Computed values

formula & space group & case & theory & remark & result \\
\hline
Na$_{4}$RbI$_{5}$ & C2/m, no. 12 & - & PET-OMAD-S (machine-learned potential) & without LO-TO splitting & top optical phonon 148 cm⁻¹ \\
AlB2 & P6/mmm & Ga substituting for B, 1 in 48 & HSE06 & - & substitution energy 3.62 eV \\
Zn$_{4}$S$_{3}$Te & Amm2, no. 38 & phosphorus-for-tellurium substitution, 1 in 4 & r2SCAN & - & lattice constant a 3.839 Å; lattice constant b 7.854 Å; lattice constant c 11.21 Å; mean distance from the doped site to its 4 nearest neighbours 2.291 Å; change in volume per atom -2.687 % \\
Mn2Ga5 & P4/mbm & Mo substituting for Mn, 1 in 12 & r2SCAN & - & density of states within about 0.4 eV of the Fermi level 0.354 states/eV per atom; spin polarisation near the Fermi level 8.22 %; net spin moment of the cell 29.21 μB; largest spin moment on one atom 3.085 μB \\
SnCu$_{2}$S$_{3}$ (010) surface & Imm2, no. 44 & 11.4 Å film & LDA & - & density of states within about 0.2 eV of the Fermi level 0.042 states/eV per atom \\
Ru$_{2}$Ba$_{3}$O$_{7}$ & I4/mmm, no. 139 & neutral vacant barium site (12-fold site), 24-atom cell & HSE06 & - & density of states within about 0.4 eV of the Fermi level 0.123 states/eV per atom; spin polarisation near the Fermi level -88.42 %; largest spin moment on one atom 1.504 μB \\
TiZrHf$_{2}$O$_{2}$ & C2/m, no. 12 & - & r2SCAN & - & mean distance from Ti to its 3 nearest neighbours 2.298 Å; mean distance from Zr to its 3 nearest neighbours 2.262 Å \\
Au$_{2}$ClF$_{3}$ & C2, no. 5 & - & rVV10 & - & density of states within about 0.4 eV of the Fermi level 0.421 states/eV per atom; shear modulus (Hill average) 7.05 GPa; Young's modulus (Hill average) 19.89 GPa; energy of mixing from AuF2 and AuCl2 in the Cmce structure -4.379 meV/atom; Poisson's ratio (Hill average) 0.411 \\
Pb$_{5}$Se$_{3}$Te$_{2}$ & Immm, no. 71 & neutral vacant lead site (site 3 of 3), 30-atom cell & LDA & - & computed widest gap near the Fermi level 0.326 eV; computed gap between filled and empty levels 0.000 eV \\
ReBa$_{2}$LiN$_{4}$ & P2$_{1}$/m, no. 11 & tungsten-for-rhenium substitution, 25% W & mBJ & - & net spin moment of the cell 1 μB; largest spin moment on one atom 0.512 μB \\
Pd$_{7}$Mo & Fmmm, no. 69 & zinc-for-palladium substitution (next to 2 Mo and 10 Pd), 1 in 28 & r2SCAN & - & density of states within about 0.4 eV of the Fermi level 0.886 states/eV per atom \\
NiHf$_{4}$Si & P4/mcc, no. 124 & aluminum-for-nickel substitution, 1 in 4 & r2SCAN & - & lattice constant a 6.531 Å; lattice constant c 5.203 Å; mean distance from the doped site to its 10 nearest neighbours 2.767 Å; change in volume per atom 1.493 % \\
In8Sn & I4/mmm & (110) surface, 6.8 Å film & r2SCAN & doubtful & density of states within about 0.2 eV of the Fermi level 0.350 states/eV per atom \\
Zr5In3 & P63/mcm & neutral In vacancy, 32-atom cell & r2SCAN & - & mean outward shift of the defect site's first shell of neighbours -0.041 Å; largest shift of a host atom 0.169 Å \\
NiCo$_{2}$Ru$_{3}$ (11-20) surface & P3m1, no. 156 & 6.6 Å film & LDA & - & net moment 0.64 μB per atom \\
CaCoGa4 & P21/m & Ir substituting for Co, 1 in 4 & HISS & - & density of states within about 0.4 eV of the Fermi level 0.345 states/eV per atom \\